1. ordered Zr$_{1.5}$Ti$_{0.5}$CoNiGe$_2$ (space group Pm, No. 6): DFT-r2SCAN mean distance from Zr to its 16 nearest neighbours 3.028 Å, mean distance from Ti to its 16 nearest neighbours 2.989 Å